DFT-HSE06 predicts that Bi$_4$Au$_3$La$_3$ (space group No. 220) has an E$_f$ of -0.96 eV/atom. DFT-PBE predicts that TaIrGe (space group F-43m) has an E$_f$ of -0.59 eV/atom.